Calculated properties

Crystal  Symmetry  System  Theory  Remark  Result
zirconium diselenide  P6_3mc, no. 186  holes  HSE06 + SOC  -  Seebeck coefficient at 300 K and a carrier concentration of 1e+18 cm⁻³ 443 uV/K; Seebeck coefficient at 300 K and a carrier concentration of 1e+19 cm⁻³ 257 uV/K; Seebeck coefficient at 300 K and a carrier concentration of 1e+20 cm⁻³ 111 uV/K; Seebeck coefficient at 300 K and a carrier concentration of 1e+21 cm⁻³ 27 uV/K
Pt5InAs  P4/mmm  -  HSE06 + SOC  -  intrinsic conductivity normalised by the relaxation time τ at 300 K 200 ×10¹⁸ per Ω m s; intrinsic conductivity normalised by the relaxation time τ at 600 K 200 ×10¹⁸ per Ω m s; intrinsic conductivity normalised by the relaxation time τ at 900 K 200 ×10¹⁸ per Ω m s
M-YTaO4  C2/c  -  r2SCAN  -  avg. on-site spring constant k of Y 217 N/m; avg. on-site spring constant k of Ta 621 N/m; avg. on-site spring constant k of O 234 N/m
ZrSe2S  P21/m  -  r2SCAN+rVV10  without LO-TO splitting  highest optical phonon frequency at Γ 418 cm⁻¹